Computed values

We ran r²SCAN+rVV10 on LaGeP2 in P21 and found that its mass density is 5.08 g/cc, its ΔE vs. competing phases is 58 meV per atom and its cohesive energy (E$_{coh}$) is 4.75 eV/atom.

When tetragonal Ag2 F4 Sr1 in I4/mmm is calculated with r²SCAN+rVV10, the mass density is 6.29 g/cc and the cohesive energy (E$_{coh}$) is 4.16 eV/atom.

We ran r²SCAN+rVV10 on trigonal Rh1 S3 Ti1 in P3 and found that its mass density is 4.91 g/cc, its ΔE vs. competing phases is 36 meV per atom, its cohesive energy (E$_{coh}$) is 5.13 eV/atom and its density of states at the Fermi energy is 0.45 per eV per atom.

When orthorhombic As2 Au1 Ca1 La1 Pt1 in Pmma is calculated with r²SCAN, the mass density is 8.84 g/cc, the ΔE vs. competing phases is 22 meV per atom, the cohesive energy (E$_{coh}$) is 4.69 eV/atom and the density of states at the Fermi energy is 0.11 per eV per atom.

When monoclinic S6 Sc2 Sr1 Ti1 in P2$_{1}$/c is calculated with r²SCAN, the mass density is 3.20 g/cc, the ΔE vs. competing phases is 25 meV per atom and the cohesive energy (E$_{coh}$) is 5.27 eV/atom.

When Nb7Ge in P4/mmm is calculated with r²SCAN, the mass density is 8.43 g/cc, the ΔE vs. competing phases is 184 meV per atom, the cohesive energy (E$_{coh}$) is 6.12 eV/atom and the density of states at the Fermi energy is 0.87 per eV per atom.

We ran r²SCAN+rVV10 on triclinic Nb1 O1 Sc1 Se3 in P$\bar{1}$ and found that its mass density is 5.28 g/cc, its ΔE vs. competing phases is 113 meV per atom, its cohesive energy (E$_{coh}$) is 5.43 eV/atom and its density of states at the Fermi energy is 0.13 per eV per atom.

When monoclinic Ca3 Nb1 O5 in P2$_{1}$/c is calculated with r²SCAN, the mass density is 4.12 g/cc and the ΔE vs. competing phases is 64 meV per atom.

We ran r²SCAN+U on monoclinic O3 V1 Zn1 in C2/c and found that its mass density is 5.06 g/cc and its ΔE vs. competing phases is 29 meV per atom.

We ran r²SCAN+U+rVV10 on monoclinic C1 O3 Ti1 in C2/m and found that its mass density is 2.59 g/cc and its ΔE vs. competing phases is 153 meV per atom.

We ran r²SCAN+U+rVV10 on BiNi2AlO6 in P21 and found that its mass density is 6.76 g/cc and its ΔE vs. competing phases is 52 meV per atom.

We ran r²SCAN on LaLu2N3 in P63/mmc and found that its mass density is 10.02 g/cc and its cohesive energy (E$_{coh}$) is 6.32 eV/atom.